Calculated properties

formula; space group; system; method; remark; highest-frequency Γ mode without LO–TO splitting [cm⁻¹]
MoSi2-type Au₂Al; -; +1% biaxial strain in the (001) plane; DFT (LDA); without LO-TO splitting; 212
RbReCl6; R-3; +1% biaxial strain in the (10-10) plane, other dimensions held; DFT (r2SCAN); without LO-TO splitting; 371
Nb2ZnC; P63/mmc; -; PET-OMat-S (machine-learned potential); without LO-TO splitting; 640
orthorhombic BaLa; No. 65; -; hybrid DFT (HSE06); without LO-TO splitting; 72
hexagonal NbPtZn; No. 187; -; DFT (LDA); without LO-TO splitting; 255
tetragonal HfTi₂Au; No. 123; -; hybrid DFT (HSE06); without LO-TO splitting; 242
Hg3Zn3S4Se2; P3m1; -; DFT (PBEsol); without LO-TO splitting; 324
Heusler NbCo2Al; Fm-3m; +0.8% biaxial strain in the (001) plane; DFT (PBEsol); without LO-TO splitting; 326
cubic Sr₂LaFeO₆; No. 225; -; MACE-MPA-0 (machine-learned potential); "not the ground state; without LO-TO splitting"; 606
cubic YbWF₆; No. 225; -; DFT (PBEsol); without LO-TO splitting; 597
cubic PbSi₇C₈; No. 216; -; DFT (PBEsol); without LO-TO splitting; 810
CsMgBeF5; P1; -; DFT (r2SCAN); without LO-TO splitting; 943
monoclinic Ti₄Co₇Ni; No. 10; at 20 GPa; DFT (PBEsol); without LO-TO splitting; 462
rhombohedral ordered In₀.₇₅Al₀.₂₅Sb; No. 160; -; DFT (r2SCAN); without LO-TO splitting; 311
tetragonal In₃Ga₂Al₂As₇; No. 119; -; HISS; without LO-TO splitting; 389
monoclinic InAl₂P₂Sb; No. 8; -; DFT (r2SCAN); without LO-TO splitting; 435
cubic Ba₂SrMg; No. 216; -; MACE-MPA-0 (machine-learned potential); without LO-TO splitting; 85
rhombohedral K₂TlAsCl₆; No. 146; +1.6% biaxial strain in the (11-20) plane; hybrid DFT (HSE06); "doubtful: the cells may differ in a second way, such as a distortion that only some of them made, so their differences needn't come from the stated change; without LO-TO splitting"; 261
RuPt; P4/mmm; +5.4% shear strain between [100] and [001]; hybrid DFT (HSE06); without LO-TO splitting; 225
monoclinic LuScSi₂O₇; No. 5; -; DFT (PBEsol); without LO-TO splitting; 1079
rhombohedral CdAlSbSe; No. 160; -3% biaxial strain in the (0001) plane, other dimensions held; DFT (PBEsol); without LO-TO splitting; 359
CdZn3S3Te; P3m1; -0.75% uniaxial strain along [1-100]; PET-MAD-S 1.6 (machine-learned potential); without LO-TO splitting; 333
tetragonal Sr₂Se₃; No. 109; at 2 GPa; DFT (PBEsol); without LO-TO splitting; 233
orthorhombic Sc₃NiCu₂; No. 65; +3% biaxial strain in the (001) plane, other dimensions held; DFT (PBEsol); without LO-TO splitting; 217